Simulation summary

LaMgGaGe2 (P3m1) / r²SCAN / α_s (opaque sample): 49 % / visible light transmittance of a 10 nm film: 22 % / spectral extent of optical hyperbolicity: 0.00 eV / average imaginary part of the interband relative permittivity (800–2500 nm): 19